r²SCAN run on Mg7Pt23Au4 (space group Cmmm) finished: bulk modulus K = 201 GPa
the study of adsorption in HSE06 (starting from r2SCAN's structures) run on CoNi2Si6(0001) slab (space group P-3m1) finished: H adsorption energy (HSE06) = 0.11 eV, S adsorption energy (HSE06) = -0.58 eV, E_ads(H) − E_ads(S) (HSE06) = 0.69 eV